Cleavage on the (110) plane of SrTiO3 (Pm-3m) (cubic perovskite structure, with a stepped cut in a cell of 5.52 × 7.81 Å) was studied in r²SCAN (remark: not checked against measurements; in r2SCAN the structure is unstable, or nearly so, even before it's strained; may depend on the slab's thickness), where its relaxed work of separation (both faces together, for the lowest structure found in r2SCAN) equals 2.47 J/m².
A nearest-neighbor V(Al)–Hf(Al) pair in theta-alumina (C2/m) (charge -1, spin 1/2, on the Al site with 4 O at a mean 1.77 Å and the Al site with 6 O at a mean 1.93 Å, about Cs symmetry, nucleus: Al with 6 O at 1.80 to 2.08 Å, part of the defect, 6.32 Å from the atom with the most spin) was studied in HSE (remark: the isotropic part lacks core polarization), where its principal ²⁷Al hyperfine value (smallest in size) equals -0.10 MHz, its principal ²⁷Al hyperfine value (middle in size) equals 0.10 MHz and its principal ²⁷Al hyperfine value (largest in size) equals -0.12 MHz.
An O atom (bonded to 2 Ga and 1 Zn; 3.30 Å from the defect) at interstitial H (charge +1; as a hydroxyl; nearest metals Zn at 2.4 Å, Ga at 2.5 Å, Zn at 2.6 Å, Ga at 2.6 Å and Zn at 2.8 Å) in amorphous Ga-Zn oxide (Ga:Zn = 1:5) was studied in HSE06 on r²SCAN geometries (remark: such values missed their lab check; a learned potential made the glass), where its quadrupole coupling C_Q of ¹⁷O equals 5.69 MHz.
Within r²SCAN+rVV10//rev-vdW-DF2, the surface dissociation step CH₃CH₂CH₂C* + * → CH₃CH₂CHC* + H* on Co/Si-terminated CoSi₂(110) (remark: not checked against measurements) is found to have a reaction energy (each species adsorbed separately) of 0.53 eV.
SiH₂I₂ + SiHCl → SiH₂ISiHClI (insertion, gas phase) was studied in ωB97X-D3(BJ), where its Hirshfeld charge on the less positive Si at the reaction site in the product equals 0.19 e and its Hirshfeld charge on the more positive Si at the reaction site in the product equals 0.20 e.
Ti(Al) in ordered In₀.₅Al₀.₅P (P4̄m2) was studied in DD-RSH-CAM (remark: this method missed its lab check on levels), where its emission width at 300 K (hole capture at charge -1) equals 0.24 eV.
A nearest-neighbor V(Ga)–Te(P) pair in zinc-blende gallium phosphide (F4̄3m) (charge +1, spin 3/2, about C3v symmetry, nucleus: P with 3 Ga at 2.35 to 2.37 Å, with the most spin, mean of 3 alike) was studied in PBEsol on HSE06 geometries (remark: the ground state is unsure; not a gapped ground state in this method), where its net spin on the atom (in its Voronoi cell) equals 0.499 electrons.
polar orthorhombic (Pca21) ZrO2 with N on 3.12% of the anion sites and compensating vacancies on 1.56% of the O sites ((111) film at +2% biaxial strain, Zr32O61N2 cell, uniform polarization reversal with oxygen crossing the cation planes, through Pbcm) was studied in r²SCAN+rVV10 (remark: this method missed its lab check; real films switch at far lower fields), where its intrinsic coercive field from the path's steepest slope (forward) equals 15.6 MV/cm and its intrinsic coercive field from the path's steepest slope (backward) equals 14.5 MV/cm.
the fourth transition state in the aqueous cleavage of the Ge-N bond of GeF3-NH2 (a cluster model of the oxidised surface of a nitride of Ge) by OH⁻ (3 further explicit waters, etchant at 1 mol/L, associative path; at this point: Ge-N breaks) was studied in ωB97M-V/SMD//B3LYP-D4, where its Ge-N Wiberg bond order (bond to the leaving group) equals 0.09, its intrinsic atomic orbital charge on the central Ge equals 1.82 e and its intrinsic atomic orbital charge on the leaving N equals -0.85 e.
A surface Ga atom (bonded to 3 As, and to Cl of the adsorbate; 0.3 Å below the adsorbate-free surface's top heavy atom) beside the adsorbed product of the step TiCl4 → TiCl3* + Cl* on bare, unpassivated (110) GaAs (adsorbed at an areal density of 0.74/nm²) was studied in PBEsol ΔSCF on r²SCAN+rVV10 geometries (remark: its lab check passed, but had no case like this; the product may have lower forms), where its core-level Ga 2p3/2 binding-energy shift (relative to the substrate's own line) equals 0.11 eV.
Within r²SCAN, a nearest-neighbor Zn(Si)–Te(Si) pair in c-silicon (lowest-energy configuration for each charge state) is found to have a lowest principal value of the elastic dipole (positive if it expands the crystal) (charge 0) of 7.3 eV, a middle principal value of the elastic dipole (positive if it expands the crystal) (charge 0) of 8.8 eV and a highest principal value of the elastic dipole (positive if it expands the crystal) (charge 0) of 8.8 eV.
Within r²SCAN+rVV10, a single Sb atom adsorbed at the B step edge (triangular microfacet) of Hf(0001) (remark: not checked against measurements; the slab's magnetism may be an artefact) is found to have an adsorption energy at the step's foot, from the free atom (negative if bound) of -5.418 eV.